## SrPt3P (space group P4mm)
linear response in r2SCAN results
electron-phonon mass enhancement parameter λ at the r2SCAN level: 1.19

## tetragonal BeScSi₂ (space group I4/mmm)
linear response in r2SCAN results
electron-phonon mass enhancement parameter λ at the r2SCAN level: 0.49